Simulation summary

Task: estimate the r2SCAN+rVV10 result for the reaction [C2H5O]* + Ru(PhEt)(Et-chd) → [C2H5O]Ru(PhEt)* + Et-chd (Ru(PhEt)(Et-chd) = (1-ethyl-1,4-cyclohexadiene)(ethylbenzene)ruthenium) at a full inhibitor layer of ethanol (bound by EtOH → C2H5O* + ½ H2; 5.7 per nm²) on bare Ru(0001) slab (1.57 nm² cell) (remark: not checked against measurements).
Answer: reaction energy to the fully separated products, referenced to the separated reactants 2.40 eV

Task: estimate the HSE06 ΔSCF on r2SCAN+rVV10 geometries result for a surface Al atom (bonded to 4 O; 2.4 Å below the adsorbate-free surface's top heavy atom) beside reacted SiCl4 (split into Cl2Si (on O) and 2 × Cl (on Al)) on Al2O3 (amorphous, bare surface) (coverage 0.90 per nm²) (remark: its lab check passed, but had no case like this; one small patch, and a learned potential made the glass; other products may be lower).
Answer: aluminum 2p3/2 core-electron binding energy shift (ΔCEBE) from the same level in the substrate 0.65 eV

Q: What does r2SCAN+rVV10 give for SiO2(101)-supported Ir_2 (α-cristobalite phase, 2.4 –OSiMe3 and 2.4 –OH per nm² of surface) (remark: this method missed its lab check; reactions weren't searched for, so a lower one may exist)?
A: The energy of the configuration with broken surface bonds relative to the lowest-energy intact one is -2.37 eV.

Task: estimate the transition-state theory on HSE06-D3(BJ)//r2SCAN+rVV10 result for the reaction [C4H9S]* + HfCp2Cl2 → Cl* + [C4H9S]Hf(C5H5)2Cl (HfCp2Cl2 = dichlorobis(cyclopentadienyl)hafnium) at a full inhibitor layer of butanethiol (bound by BuSH + OH* → C4H9S* + H2O; 3.3 per nm²), less one molecule per cell, on amorphous HfO2 with 6.7 OH per nm² (1.19 nm² cell, gas at 10 Pa) (remark: not checked against measurements; from a constrained structure, not a true saddle; one patch of a glass that a learned potential made; the constraint may raise the top; the products lie above the transition state; with estimated vibrations).
Answer: log10 of the surface reaction rate constant relative to the adsorbed state, k in s⁻¹, T = 250 °C 5.1

Task: estimate the r2SCAN ΔSCF on HSE06 geometries result for an O atom (bonded to 2 Si at 1.62 to 1.63 Å with an angle of 114°; 1.9 Å into the amorphous SiO2 from the SiO2/Al2O3 interface nearest the channel's upper face) in a stack of Al2O3/SiO2 gate stack on Si(001) (remark: atoms' shifts narrowly missed their lab check; one small model of the interface).
Answer: O 1s XPS chemical shift referenced to the mean line in the interior of the amorphous SiO2 above the channel 0.25 eV

Q: What does DFT-r2SCAN give for an O atom (neighbours Ga at 1.85 Å (which has 4 O), Ga at 1.87 Å (3 O), Zn at 2.03 Å (4 O); 2.32 Å from the defect) at an O vacancy holding one H (charge -1; as H on metal; the missing O was bonded to 1 In, 1 Ga and 2 Zn; nearest metals Zn at 1.9 Å, Zn at 2.1 Å, In at 2.7 Å, Ga at 2.7 Å and Zn at 3.1 Å) in a-InGaZnO4 (remark: such values missed their lab check; a learned potential made the glass; metals trap two of the electrons, and in HSE06 such forms are almost never as stable as charge +1)?
A: The ¹⁷O quadrupole coupling constant (C_Q) is 5.68 MHz and the η_Q is 0.28.

Task: estimate the PBEsol on r2SCAN+rVV10 geometries result for a freestanding (11-20)-oriented film of wurtzite AlN (P63mc, 10 cation layers thick) (with 3 H2O taken up on each face per 27 Å² cell) (remark: not checked against measurements).
Answer: energy above the bulk hexagonal wurtzite phase (P63mc) plus free H2O at 0 K -360.9 meV per cation

Q: What does PBEsol ΔSCF on HSE06 geometries give for an N atom (bonded to 1 H at 1.01 Å, 1 Al at 1.89 Å and 2 Ga at 1.93 to 1.95 Å; 1.0 Å into the Al0.25Ga0.75N from the interface at the N face (000-1) of Al0.25Ga0.75N) in a stack of slab of Al0.25Ga0.75N with Si3N4-covered polar faces (remark: atoms' shifts narrowly missed their lab check; one small model of the interface)?
A: The N 1s binding energy shift relative to the average inside the Al0.25Ga0.75N layer is 0.75 eV, the initial-state contribution to the N 1s core-level shift relative to the mean line inside the Al0.25Ga0.75N is 0.28 eV and the final-state part of the N 1s CLS (vs. Al0.25Ga0.75N interior mean) is 0.47 eV.